Calculated properties

We ran HSE06 hybrid DFT on a neutral B interstitial in Ti3VC2N2 (#8) (32-atom simulation cell, with respect to the elemental phases) (remark: doubtful: it includes the strain energy of another functional's geometry) and found that its formation energy E_f is 1.92 eV.

We ran HSE06 hybrid DFT on a neutral Mg monovacancy in Mg-Zn-Ga compound MgZnGa6 (#123) (32-atom simulation cell, with respect to the elemental phases) (remark: doubtful: it includes the strain energy of another functional's geometry) and found that its formation energy E_f is 0.40 eV.

When a neutral Al-on-Y antisite defect in Y-Ni-Al compound Y2NiAl8 (#123) (33-atom simulation cell, with respect to the elemental phases) is calculated with r2SCAN+SOC, the formation energy E_f is 2.81 eV.

When a neutral Ag-on-La antisite defect (site 2 of 2) in lanthanum silver sulfide (La5AgS8) (#82) (28-atom simulation cell, with respect to the elemental phases) is calculated with optB88-vdW (remark: doubtful: it includes the strain energy of another functional's geometry), the formation energy E_f is 7.12 eV.